Computed values

1. Sb3AlNAs3 (Cm), +1.5% biaxial strain in the (001) plane: r²SCAN (remark: doubtful: it relaxed to a cell whose proportions differ from the given one's by over 8%) volume 26.6 Å³ per atom